Relaxed structures from a DFT study of interstitial H near the interface of SiO2 on 4H-SiC(11-20)

They can include metastable forms and reference structures, such as a clean host or a free molecule. Learned potentials proposed many of the starting structures, and made any amorphous part.

A periodic cell (C160H9O114Si212, charge -1), relaxed in HSE06:
495
Lattice="10.6618 10.0772 0 -10.6618 10.0772 0 0.455 0.5969 26.1351" pbc="T T T"
C 8.094 12.194 0.547
C -4.255 9.525 0.623
C 6.409 9.519 0.622
Si -7.874 10.233 0.646
Si 2.794 10.231 0.636
C -7.872 12.157 0.643
C -2.565 12.197 0.55
C 2.822 12.154 0.594
Si 4.565 5.183 0.739
C -6.119 7.079 0.663
C 4.541 7.073 0.665
C -0.62 7.225 0.75
Si -4.326 7.625 0.674
Si 6.334 7.62 0.676
Si -2.552 10.291 0.734
Si 8.11 10.289 0.733
Si 4.566 15.267 0.734
Si 0.998 2.639 0.807
C 0.923 4.535 0.81
C -4.332 4.599 0.84
Si -0.749 5.357 0.811
C -9.593 9.516 0.767
C 1.072 9.515 0.761
Si 1.019 12.713 0.774
Si -4.34 12.806 0.788
Si 6.323 12.806 0.788
C 0.93 14.61 0.789
C -4.332 14.676 0.842
Si -0.744 15.432 0.805
C -0.617 17.301 0.753
Si 1.165 7.672 0.908
Si 1.168 17.75 0.905
Si 0.118 0.171 2.241
Si -1.654 2.73 2.159
C -3.395 7.111 2.229
C 7.267 7.108 2.231
Si -1.62 7.775 2.244
C -6.993 9.617 2.208
C 3.671 9.615 2.202
C -1.652 9.66 2.243
C 9.008 9.658 2.242
Si -5.219 10.227 2.174
Si 0.121 10.249 2.233
Si 5.444 10.224 2.171
Si -6.976 12.746 2.215
Si 3.693 12.744 2.192
Si -1.646 12.807 2.153
C 3.681 14.629 2.249
Si -1.619 17.849 2.245
C 0.101 2.054 2.289
C -1.642 4.622 2.287
C 3.678 4.552 2.258
Si -3.417 5.228 2.326
Si 1.906 5.163 2.309
Si -6.946 7.713 2.257
Si 3.715 7.711 2.258
C -5.211 12.115 2.271
C 0.115 12.133 2.264
C 5.456 12.113 2.269
C -1.638 14.698 2.283
Si 1.909 15.239 2.297
Si -3.415 15.302 2.327
C 1.98 7.033 2.385
C 1.982 17.109 2.381
C -4.308 9.617 3.732
C 6.354 9.615 3.729
C 2.791 12.135 3.741
C -2.533 12.165 3.729
C 8.126 12.165 3.733
Si 1.007 2.679 3.813
C -4.315 4.572 3.823
C 1.014 4.561 3.833
Si -0.753 5.214 3.82
Si 4.577 5.199 3.794
C -6.049 7.099 3.778
C -0.747 7.115 3.789
C 4.612 7.098 3.779
Si -4.283 7.733 3.773
Si 1.035 7.72 3.834
Si 6.379 7.731 3.773
C -9.636 9.609 3.772
C 1.026 9.609 3.767
Si -7.864 10.244 3.762
Si 2.799 10.243 3.754
Si -2.538 10.273 3.771
Si 8.123 10.272 3.77
C -7.874 12.136 3.761
Si -4.315 12.758 3.794
Si 1.01 12.756 3.794
Si 6.346 12.759 3.792
C -4.315 14.648 3.825
C 1.016 14.638 3.821
Si -0.751 15.29 3.816
Si 4.577 15.277 3.788
C -0.746 17.192 3.788
Si 1.036 17.796 3.831
Si 0.133 0.167 5.317
C 0.126 2.057 5.337
Si -1.646 2.693 5.301
C -1.642 4.58 5.339
C 3.688 4.572 5.326
Si -3.417 5.208 5.343
Si 1.915 5.202 5.349
C -3.405 7.104 5.312
C 7.257 7.103 5.311
Si -6.959 7.723 5.312
Si -1.636 7.734 5.323
Si 3.702 7.722 5.312
C -6.972 9.612 5.298
C -1.648 9.625 5.304
C 3.69 9.611 5.291
C 9.015 9.624 5.303
Si -5.197 10.244 5.293
Si 0.134 10.245 5.31
Si 5.464 10.243 5.288
C -5.2 12.136 5.323
C 0.127 12.135 5.316
C 5.463 12.135 5.318
Si -6.978 12.759 5.307
Si -1.646 12.769 5.298
Si 3.685 12.759 5.292
C 3.689 14.65 5.318
C -1.642 14.656 5.335
Si -3.417 15.283 5.344
Si 1.916 15.28 5.34
C 1.927 17.175 5.348
Si -1.635 17.81 5.321
C 1.925 7.097 5.351
C -6.07 7.099 6.839
C 4.592 7.098 6.839
Si -4.297 7.727 6.847
Si 6.365 7.725 6.845
C -4.307 9.615 6.833
C 1.025 9.613 6.843
C 6.356 9.614 6.828
Si -7.859 10.243 6.844
Si -2.531 10.25 6.847
Si 2.801 10.243 6.835
Si 8.131 10.249 6.843
C -7.864 12.137 6.842
C -2.535 12.142 6.839
C 2.798 12.137 6.825
C 8.129 12.142 6.84
Si 1.02 12.762 6.849
C -0.741 17.182 6.849
Si 1.021 2.684 6.872
C -4.304 4.575 6.867
C 1.027 4.572 6.877
Si -0.746 5.21 6.867
Si 4.584 5.203 6.861
C -0.742 7.105 6.853
Si 1.034 7.726 6.872
C -9.637 9.615 6.851
Si -4.31 12.761 6.862
Si 6.353 12.763 6.856
C -4.305 14.651 6.869
C 1.028 14.651 6.864
Si -0.746 15.284 6.863
Si 4.584 15.282 6.854
Si 1.035 17.803 6.87
C 0.133 2.063 8.409
Si -1.642 2.689 8.387
C -1.634 4.577 8.392
C 3.696 4.571 8.393
Si -3.408 5.208 8.397
Si 1.923 5.204 8.408
C -3.403 7.103 8.377
C 1.928 7.098 8.394
C 7.26 7.1 8.374
Si -6.958 7.723 8.375
Si -1.629 7.73 8.39
Si 3.703 7.721 8.374
C -6.969 9.612 8.377
C -1.642 9.618 8.38
C 3.693 9.609 8.367
C 9.021 9.617 8.374
Si -5.194 10.245 8.382
Si 0.136 10.248 8.385
Si 5.466 10.243 8.373
C -5.198 12.138 8.397
C 0.131 12.14 8.371
C 5.466 12.138 8.386
Si -6.974 12.759 8.383
Si -1.643 12.763 8.388
Si 3.689 12.76 8.366
C 3.698 14.649 8.382
C -1.635 14.652 8.387
Si -3.408 15.282 8.399
Si 1.924 15.284 8.397
C 1.93 17.18 8.392
Si -1.629 17.804 8.384
Si 0.135 20.324 8.392
C -4.293 4.574 9.928
C 1.038 4.573 9.943
Si -0.736 5.209 9.924
Si 4.596 5.199 9.93
C -6.059 7.095 9.893
C -0.73 7.103 9.918
C 4.603 7.092 9.891
Si -4.286 7.727 9.913
Si 1.043 7.729 9.928
Si 6.376 7.723 9.91
C -9.639 9.619 9.927
C -4.306 9.615 9.916
C 1.023 9.616 9.915
C 6.356 9.614 9.906
Si -7.86 10.24 9.92
Si -2.528 10.249 9.925
Si 2.798 10.239 9.907
Si 8.13 10.246 9.911
C -7.864 12.132 9.909
C -2.536 12.141 9.927
C 2.797 12.131 9.881
C 8.128 12.141 9.919
Si -4.306 12.76 9.944
Si 1.02 12.764 9.909
Si 6.353 12.762 9.931
C -4.293 14.649 9.932
C 1.04 14.654 9.921
Si -0.735 15.28 9.918
Si 4.593 15.278 9.921
C -0.728 17.179 9.907
Si 1.043 17.803 9.928
Si 1.023 2.686 9.954
C -3.37 7.103 11.435
C 1.943 7.096 11.448
C 7.293 7.1 11.43
Si -6.947 7.709 11.423
Si 3.716 7.707 11.42
C 3.693 9.595 11.436
C 9.016 9.62 11.44
Si 5.451 10.247 11.441
C 0.131 12.157 11.42
Si 3.675 12.749 11.417
Si -6.975 12.752 11.441
C 3.705 14.633 11.446
C -1.616 14.653 11.444
C 1.943 17.177 11.448
Si -1.6 17.808 11.444
C 0.12 2.077 11.51
Si -1.651 2.69 11.459
C -1.619 4.577 11.451
C 3.709 4.557 11.464
Si -3.397 5.207 11.46
Si 1.943 5.206 11.476
Si -1.599 7.742 11.46
C -6.97 9.6 11.452
C -1.642 9.626 11.454
Si -5.203 10.252 11.458
Si 0.137 10.267 11.463
C -5.198 12.142 11.488
C 5.455 12.139 11.463
Si -1.637 12.759 11.476
Si -3.39 15.277 11.462
Si 1.935 15.277 11.466
Si 0.129 20.331 11.469
C -6.001 7.029 12.889
C 4.666 7.029 12.887
Si -4.265 7.742 12.946
Si 6.399 7.733 12.944
C -7.915 12.108 12.915
C 2.746 12.099 12.877
C -4.278 4.567 13.007
C 1.094 4.617 13.045
Si -0.7 5.233 12.964
Si 4.618 5.152 13.009
C -0.694 7.113 12.996
Si 1.088 7.749 12.998
C -4.338 9.631 12.984
C 1.021 9.608 12.983
C 6.316 9.625 12.97
Si -7.886 10.226 12.986
Si 2.772 10.225 12.969
Si 8.091 10.226 12.97
Si -2.547 10.251 13.004
C -2.533 12.144 13.04
C 8.09 12.123 12.985
Si 0.999 12.752 13.009
Si 6.333 12.76 13.023
C -4.267 14.644 13.012
C 1.087 14.68 13.015
Si 4.599 15.227 12.994
Si -0.695 15.299 12.956
C -0.696 17.189 12.973
Si 1.082 17.809 13
C 1.01 19.691 12.999
Si 1.029 2.722 13.06
Si -4.286 12.758 13.052
Si -1.677 2.73 14.431
Si -6.805 7.664 14.386
Si 3.872 7.68 14.381
C 8.998 9.559 14.444
C 0.135 12.091 14.431
Si -7.074 12.668 14.436
Si 3.556 12.658 14.406
C -1.618 4.608 14.466
Si -3.369 5.302 14.482
C -3.383 7.16 14.488
C 2.094 7.201 14.512
C 7.281 7.157 14.489
Si -1.62 7.722 14.522
C -6.942 9.508 14.479
C 3.727 9.52 14.466
C -1.643 9.569 14.47
Si 10.706 10.217 14.495
Si 0.07 10.295 14.484
C 5.356 12.116 14.544
Si -1.515 12.8 14.513
C -1.596 14.697 14.461
Si -3.341 15.365 14.48
C 2.071 17.257 14.527
Si -1.621 17.78 14.495
C 0.069 2.038 14.584
C 3.745 4.492 14.603
Si 2.009 5.327 14.591
Si -5.208 10.212 14.568
Si 5.451 10.22 14.556
C -5.289 12.11 14.564
C 3.721 14.559 14.572
Si 1.973 15.36 14.582
H 8.502 9.926 15.349
H -2.129 9.947 15.377
H 2.905 12.142 15.625
H -7.769 12.151 15.631
O -5.899 7.25 15.715
O 4.775 7.263 15.714
O -4.234 5.005 15.836
O 0.97 5.059 15.811
O -0.954 6.921 15.841
O -7.6 9.456 15.786
O -4.463 9.452 15.824
O 0.574 9.455 15.819
O 3.078 9.469 15.777
O 6.212 9.467 15.808
O 5.491 12.762 15.838
O -4.2 15.075 15.839
O 0.946 15.06 15.817
O -0.903 17.034 15.802
O 0.571 19.547 15.846
Si -0.636 5.319 15.895
Si -4.365 7.808 15.948
Si 1.79 8.413 15.928
O -5.17 12.749 15.866
Si -0.65 15.411 15.893
Si 1.779 18.472 15.943
O 0.346 2.434 15.971
Si 6.306 7.822 15.95
O 8.469 12.418 15.957
O -2.137 12.488 16.015
Si -5.631 14.34 15.998
Si 4.989 14.342 15.964
H 0.572 12.265 16.463
Si -0.961 2.817 16.925
O -1.047 4.433 17.201
O -1.195 14.69 17.228
O 1.681 7.604 17.316
Si -1.274 13.048 17.286
O 1.65 17.696 17.345
O -3.737 7.46 17.407
O 6.922 7.506 17.423
O 0.199 12.393 17.357
O 4.366 14.657 17.409
O 4.484 4.568 17.474
O -0.953 2.095 18.336
O -2.042 12.68 18.634
Si 1.732 7.76 18.914
Si -3.508 8.09 18.888
Si 7.14 8.111 18.917
O -2.067 8.831 18.937
Si 1.697 17.893 18.941
O 8.577 8.865 18.996
Si -6.082 14.29 19.035
Si 4.523 14.356 18.976
O -4.815 9.013 19.138
O 3.296 8.041 19.212
O -7.396 8.073 19.231
O 5.839 9.042 19.186
O 0.613 8.851 19.334
O -6.876 12.937 19.306
O 3.988 12.892 19.302
O 0.593 19.018 19.331
O 6.077 14.43 19.391
O -4.555 14.101 19.511
O 3.687 10.444 19.611
O -6.882 10.463 19.587
O 1.446 6.411 19.777
Si -6.26 9.025 19.847
O 3.684 15.404 19.846
O 1.363 16.588 19.846
Si -1.346 2.144 19.896
O 3.857 5.355 19.903
Si 4.374 9.036 19.86
Si -0.838 9.246 19.921
Si -0.853 19.306 19.999
O 7.18 7.036 20.119
O -3.467 7.056 20.12
Si -1.613 12.265 20.113
O 7.769 12.585 20.113
O -0.952 10.819 20.169
O 1.65 1.856 20.33
Si -7.411 11.785 20.263
Si 3.278 11.829 20.253
O 1.694 12.082 20.278
O 9.634 10.758 20.447
O -0.483 3.212 20.744
Si 6.861 13.793 20.652
Si 2.52 5.675 20.751
O -0.552 13.285 20.779
Si 2.429 15.792 20.777
O -3.009 12.372 20.919
Si -3.903 13.713 20.943
Si 0.996 2.954 21.32
O 1.828 4.337 21.324
Si 0.946 13.069 21.304
O -2.939 4.876 21.352
O -0.956 8.587 21.387
O -6.091 8.661 21.412
O 4.518 8.686 21.43
O 1.694 14.5 21.385
O -3.008 14.95 21.427
O -0.92 18.527 21.404
Si -3.481 6.372 21.579
Si -3.514 16.46 21.596
O -6.959 11.796 21.81
O 3.725 11.856 21.804
O 5.824 13.304 21.765
O 3 6.596 22.002
O -5.074 13.5 22.014
O 3.024 16.677 22.005
O -4.991 6.403 22.175
O 5.641 6.438 22.178
Si -6.265 7.38 22.382
Si 4.361 7.395 22.386
O -2.514 7.046 22.68
Si 4.998 12.281 22.675
O -2.556 17.122 22.713
O 1.013 2.344 22.826
Si -1.677 8.417 22.808
Si -5.766 12.267 22.765
O 0.998 12.404 22.795
Si -1.668 18.459 22.824
O -4.772 11.043 23.02
O 5.897 11.003 23.018
O -2.703 9.601 23.169
O 8 9.604 23.154
O -6.29 7.901 23.909
O 4.348 7.895 23.916
O -0.537 8.317 23.962
Si 7.189 10.749 23.95
Si -3.487 10.769 23.954
O -2.581 12.11 23.987
O 8.067 12.112 23.967
O 4.528 12.984 24.041
O -0.535 18.368 23.982
O -0.64 3.782 24.084
O -0.623 13.86 24.087
Si 0.842 3.163 24.202
O -6.293 12.805 24.173
Si 0.856 13.22 24.176
O 2.19 4.069 24.399
O 2.223 14.103 24.362
O -3.077 4.567 24.469
O -3.071 14.638 24.474
Si -2.03 3.31 24.783
Si -2.014 13.389 24.79
Si 3.638 13.741 25.135
Si 3.582 3.659 25.195
Si 3.941 8.347 25.395
Si -6.715 8.352 25.389
Si -0.365 8.984 25.416
O -4.193 10.483 25.412
O 6.478 10.472 25.407
Si -0.366 19.059 25.425
Si -2.898 5.793 25.539
O -3.22 7.41 25.483
O 7.44 7.409 25.485
O -6.804 9.987 25.508
O 3.862 9.983 25.502
O 9.142 10.113 25.549
Si -2.899 15.869 25.538
O 4.325 5.064 25.557
O 0.964 9.953 25.553
O -1.516 10.114 25.554
O 0.766 12.529 25.642
O 4.319 15.165 25.55
O 0.957 20.036 25.56
O 0.751 2.464 25.664
O -1.291 5.648 25.712
O 2.458 7.739 25.728
O -1.291 15.727 25.71
O 2.462 17.824 25.72
H -4.653 12.975 25.752
H 6.009 12.971 25.753
H 1.9 5.527 26.072
H 1.907 15.606 26.053
